First-principles data

* Mg4Hg2CdGa (I4/mcm): r2SCAN atomic volume 20.8 Å^3/atom
* orthorhombic HgGa₂GeP₄ (No. 31): HSE06 theoretical VBM–CBM gap 1.81 eV